rev-vdW-DF2 run on ordered SnS0.2SeTe0.8 (space group P3m1) finished: formation enthalpy = -0.2 eV atom⁻¹
PBEsol+DMFT run on CoPtRu2Al4 (space group P4mm), lattice fixed to that of CoPtNi2Al4 finished: largest paramagnetic-state d-shell local moment at long times = 0.190 Bohr magnetons, max. d-shell μ_inst = 1.343 Bohr magnetons, m*/m_band = 1.244
r2SCAN run on HfSi2O6 (space group C2) finished: mean atomic volume = 15 Å³/atom
r2SCAN run on Zr2B3 (space group Cmcm), -1% [001] uniaxial strain finished: density of states within about 0.2 eV of the Fermi energy = 0.356 states/eV per atom, energy difference ΔE with respect to the unstrained lattice = 1.736 meV/atom, applied uniaxial stress (σ > 0 for tension) = -4.901 GPa
mBEEF run on ScHfNO2 (space group I212121), +1% equibiaxial strain in (001) finished: mh* (harmonic average over directions) = 0.959 m_e
r2SCAN run on CaBiS2Br (space group C2/m) finished: formation enthalpy = -1.4 eV atom⁻¹
HSE06 run on CrSi (space group Pm-3m) finished: magnetic moment per atom = 1.0 μB per atom
PBEsol run on FeCo4Pd2Pt3 (space group Pmm2), P = 5 GPa finished: a-axis length = 2.634 Å, lattice constant b = 3.646 Å, unit-cell parameter c = 13.19 Å, mass density = 14.29 g/cm³, mean NN distance = 2.599 Å, minimum distance from Fe to its nearest neighbors = 2.614 Å